Simulation summary

crystal  symmetry  case  theory  result
tetragonal W-Co-Pt compound W$_2$CoPt$_9$  P4/mmm, tetragonal  -  r²SCAN  density of states within about 0.4 eV of the Fermi level 0.777 states/eV per atom; spin polarisation near the Fermi level -33.11 %; shear modulus (Hill average) 106.5 GPa; Young's modulus (Hill average) 282.9 GPa; elastic constant C11 379.3 GPa; elastic constant C12 221.7 GPa
MoWSi4  P4/nmm  -  r²SCAN  density of states within about 0.4 eV of the Fermi level 0.088 states/eV per atom
rhombohedral Ga$_4$Al$_2$N$_3$AsP$_2$  R3, rhombohedral  (0001) biaxial strain, ε$_∥$ = +2.4%, ε$_⊥$ = 0  BLYP  density of states within about 0.4 eV of the Fermi level 0.081 states/eV per atom
orthorhombic Mo-Nb-W compound Mo$_2$NbW$_5$  Cmmm, orthorhombic  cell parameters taken from Ta$_2$NbW$_5$  optB88-vdW  density of states within about 0.4 eV of the Fermi level 0.502 states/eV per atom
TaAu3  Pmmn  -  PBEsol+SOC  density of states within about 0.4 eV of the Fermi level 0.402 states/eV per atom
Ni2In-type Mn$_2$Sn  -  without spin polarization  GGA-PBEsol  density of states within about 0.4 eV of the Fermi level 2.223 states/eV per atom; energy relative to the ferromagnetic start 443.2 meV per Mn atom
monoclinic platinum vanadium selenide (PtV$_2$Se$_6$)  C2/m, monoclinic  spins antiparallel between neighbouring (010) planes  rev-vdW-DF2  density of states within about 0.4 eV of the Fermi level 0.617 states/eV per atom; largest spin moment on one atom 0.000 μB; energy relative to the ferromagnetic start 3.80 meV per V atom
monoclinic CoSb$_3$Se$_3$S$_5$  Cm, monoclinic  -  r2SCAN+rVV10  density of states within about 0.4 eV of the Fermi level 0.378 states/eV per atom
orthorhombic In$_3$Ga$_3$PSb$_5$  Pmm2, orthorhombic  -  TPSS  density of states within about 0.4 eV of the Fermi level 0.415 states/eV per atom
tetragonal Ba$_7$Sb$_3$N$_2$  I4/mmm, tetragonal  at a pressure of 1.5 GPa  GGA-PBEsol  density of states within about 0.4 eV of the Fermi level 0.507 states/eV per atom
RuRh2In3  I4/mmm  +2.25% biaxial strain in the (001) plane, other dimensions held  TM  density of states within about 0.4 eV of the Fermi level 0.365 states/eV per atom
hexagonal Ba-Ga compound Ba$_5$Ga$_6$  P-6m2, hexagonal  cell parameters taken from Ba$_5$Al$_6$  r²SCAN  density of states within about 0.4 eV of the Fermi level 0.578 states/eV per atom; shear modulus (Hill average) 16.50 GPa; Young's modulus (Hill average) 40.00 GPa; elastic constant C11 46.35 GPa; elastic constant C12 7.94 GPa; elastic constant C13 14.83 GPa
Hf11Ru  Immm  -3.6% biaxial strain in the (010) plane, other dimensions held  GGA-PBEsol  density of states within about 0.4 eV of the Fermi level 1.017 states/eV per atom; energy relative to the unstrained cell 45.62 meV/atom; mean in-plane stress, positive in tension -10.34 GPa
Y4BSeS2  Cmmm  -  r²SCAN  density of states within about 0.4 eV of the Fermi level 0.268 states/eV per atom
monoclinic CaMgSc$_8$Cd$_2$Zn$_4$  P2/m, monoclinic  -  r²SCAN  density of states within about 0.4 eV of the Fermi level 0.849 states/eV per atom
orthorhombic W-Au-Zn-Pd compound W$_2$Au$_{10}$Zn$_3$Pd  Amm2, orthorhombic  (001) biaxial strain, ε$_∥$ = -1.5%, ε$_⊥$ = 0  r²SCAN  density of states within about 0.4 eV of the Fermi level 0.435 states/eV per atom; mean in-plane stress, positive in tension -5.663 GPa
trigonal hafnium tantalum tungsten nitride (Hf$_3$Ta$_2$WN$_6$)  P3m1, trigonal  uniaxially strained by +1.5% along [11-20]  LDA  density of states within about 0.4 eV of the Fermi level 0.333 states/eV per atom
Mg2Sc2Pd3Pt9  Fmm2  -  GGA-PBEsol  density of states within about 0.4 eV of the Fermi level 0.759 states/eV per atom; energy relative to the I4/mmm order 0.980 meV/atom
tetragonal Ti-Fe-Pd compound Ti$_2$FePd$_9$  P4/mmm, tetragonal  +1.5% [001]/[100] shear strain  HSE12s  density of states within about 0.4 eV of the Fermi level 0.193 states/eV per atom; spin polarisation near the Fermi level 9.21 %; largest spin moment on one atom 4.113 μB
orthorhombic lutetium zinc silicide (Lu$_2$Zn$_3$Si)  Fmmm, orthorhombic  cell parameters taken from Sc$_2$Zn$_3$Si  HSE  density of states within about 0.4 eV of the Fermi level 0.388 states/eV per atom
orthorhombic PdFeOTe  Pmmn, orthorhombic  moments aligned in the same direction  GGA-PBEsol  density of states within about 0.4 eV of the Fermi level 0.744 states/eV per atom; spin polarisation near the Fermi level -34.37 %; largest spin moment on one atom 2.835 μB
orthorhombic tungsten arsenide (WAs)  Cmcm, orthorhombic  (001) biaxial strain, ε$_∥$ = +3%, ε$_⊥$ = 0  HSE  density of states within about 0.4 eV of the Fermi level 0.405 states/eV per atom; energy relative to the unstrained cell 41.05 meV/atom; mean in-plane stress, positive in tension 12.92 GPa
tetragonal Sr$_4$Ir$_4$Ga$_2$SiGe  I4mm, tetragonal  uniaxially strained by +2.4% along [100], zero transverse strain  GGA-PBEsol  density of states within about 0.4 eV of the Fermi level 0.479 states/eV per atom; energy relative to the unstrained cell 6.401 meV/atom; uniaxial stress, positive in tension 3.751 GPa
orthorhombic Y-Lu-Sc-Pd compound YLu$_2$Sc$_3$Pd$_6$  Immm, orthorhombic  uniaxially strained by +0.5% along [001]  BEEF-vdW  density of states within about 0.4 eV of the Fermi level 0.698 states/eV per atom